Hg2MgSTe2 (I-4m2, #119), under biaxial strain of -1% in the (110) plane / DFT-HSE06 / strain normal to the (110) plane: 1.337 %
intermetallic Sr2Zn3Al5 (P-4m2, #115), under biaxial strain of +3% in the (110) plane / DFT-r2SCAN / strain normal to the (110) plane: -1.891 %
Hf2Ti3CN4 (I4mm, #107), under biaxial strain of -2% in the (110) plane / DFT-PBEsol / strain normal to the (110) plane: 0.826 %
intermetallic SrZn3Ga (I4mm, #107), under biaxial strain of +1.5% in the (110) plane / DFT-r2SCAN / strain normal to the (110) plane: -1.287 %
intermetallic Co6AlGa (P4/mmm, #123), under biaxial strain of +0.75% in the (110) plane / DFT-PBEsol / strain normal to the (110) plane: -0.827 %
RbCl2 (rubidium chloride) (I4/mmm, #139), under biaxial strain of +1.5% in the (110) plane / DFT-HSE06 / strain normal to the (110) plane: -0.180 %
CeCoSb2 (cerium cobalt antimonide) (P4/nmm, #129), under biaxial strain of -1.6% in the (110) plane / DFT-PBEsol / strain normal to the (110) plane: 0.859 %
HfZr4N5 (I4/mmm), +0.75% biaxial strain in the (110) plane / DFT-r2SCAN / strain normal to the (110) plane: -0.308 %
intermetallic HfZrPt12In2 (I4/mmm, #139), under biaxial strain of +3% in the (110) plane / DFT-r2SCAN / strain normal to the (110) plane: -3.592 %
Hf2Ge (hafnium germanide) (I4/mcm, #140), under biaxial strain of -0.8% in the (110) plane / DFT-r2SCAN / strain normal to the (110) plane: 0.509 %
Al2Zr2TeSe (P4mm, #99), under biaxial strain of -1% in the (110) plane / DFT-r2SCAN / strain normal to the (110) plane: 2.663 %
intermetallic AuCu2Li (I-4m2, #119), under biaxial strain of +1.6% in the (110) plane / DFT-r2SCAN / strain normal to the (110) plane: -1.103 %
intermetallic AgPtAu6 (I4/mmm, #139), under biaxial strain of +2.25% in the (110) plane / DFT-r2SCAN / strain normal to the (110) plane: -3.089 %
Sr2Ca2AsBiO (I4mm, #107), under biaxial strain of -3% in the (110) plane / DFT-r2SCAN / strain normal to the (110) plane: 1.173 %
intermetallic RuIn3 (P42/mnm, #136), under biaxial strain of +3% in the (110) plane / DFT-HSE06 / strain normal to the (110) plane: -1.803 %
Ba2HfO4 (barium hafnium oxide) (I4/mmm, #139), under biaxial strain of -0.5% in the (110) plane / DFT-PBEsol / strain normal to the (110) plane: 0.367 %
Nb3Si2 (P4/mbm), -1% biaxial strain in the (110) plane / DFT-r2SCAN / strain normal to the (110) plane: 0.683 %
chalcopyrite zinc silicon arsenide, under biaxial strain of -3.6% in the (110) plane / DFT-HSE06 / strain normal to the (110) plane: 2.428 %
K3NiO2 (potassium nickel oxide) (P42/mnm, #136), under biaxial strain of -2% in the (110) plane / DFT-PBEsol / strain normal to the (110) plane: 0.983 %
BaSr2AlO4F (I4/mcm, #140), under biaxial strain of -2.4% in the (110) plane / DFT-HSE06 / strain normal to the (110) plane: 1.745 %
Pb2RuTaO6 (lead ruthenium tantalum oxide) (P4/mmm, #123), under biaxial strain of +2% in the (110) plane / DFT-r2SCAN / strain normal to the (110) plane: -1.853 %
KNbO3 (P4mm), -1% biaxial strain in the (110) plane / DFT-HSE06 / strain normal to the (110) plane: 0.635 %
intermetallic Nb5Ag2 (I4/mmm, #139), under biaxial strain of -2.4% in the (110) plane / DFT-r2SCAN / strain normal to the (110) plane: 2.392 %
trippkeite (copper(II) metaarsenite), under biaxial strain of -0.75% in the (110) plane / r²SCAN+D3(BJ) / strain normal to the (110) plane: 0.335 %
intermetallic YFeCd5 (P4/mmm, #123), under biaxial strain of +0.8% in the (110) plane / DFT-PBEsol (remark: not the ground state) / strain normal to the (110) plane: -0.820 %
intermetallic FeRuPt4Ni4 (P4mm, #99), under biaxial strain of +1.5% in the (110) plane / DFT-PBEsol / strain normal to the (110) plane: -1.560 %
intermetallic HfFe2Pd9 (P4/mmm, #123), under biaxial strain of +2% in the (110) plane / DFT-PBEsol / strain normal to the (110) plane: -1.482 %
stannite Cu2ZnSiS4 (I-42m), +0.8% biaxial strain in the (110) plane / DFT-r2SCAN / strain normal to the (110) plane: -0.621 %
rutile molybdenum dioxide (P42/mnm, #136), under biaxial strain of +0.75% in the (110) plane / DFT-r2SCAN / strain normal to the (110) plane: -0.366 %
intermetallic YFeGa (P4/nmm, #129), under biaxial strain of +2% in the (110) plane / DFT-r2SCAN / strain normal to the (110) plane: -0.848 %
Ti4CuAl (P4/mmm), +0.75% biaxial strain in the (110) plane / DFT-r2SCAN / strain normal to the (110) plane: -0.833 %
intermetallic MnCo5Ga2 (I4/mmm, #139), under biaxial strain of +2% in the (110) plane / DFT-PBEsol / strain normal to the (110) plane: -2.622 %